Ba5Pt2Bi (space group I4/mcm) / r²SCAN / V/N 37.4 Å^3/atom
NaHg4As3 (space group #166) / r²SCAN / V/N 26.1 Å^3/atom
CoCu4 (space group #166) / r²SCAN / V/N 11.4 Å^3/atom
LaH2Br (space group #166) / r2SCAN+rVV10 / V/N 18.6 Å^3/atom